First-principles data

wurtzite aluminum nitride (#186), zirconium-zirconium pair (Zr_Al–Zr_Al), charge -1, spin 1/2, about Cs symmetry, nucleus: Al with 4 N at 1.87 to 1.89 Å, 2.82 Å from the atom with the most spin, mean of 2 alike; HSE06 (remark: the isotropic part lacks core polarization); isotropic hyperfine parameter a for ²⁷Al: 1.00 MHz; ²⁷Al anisotropic hyperfine constant b (A∥ = a + 2b): 1.91 MHz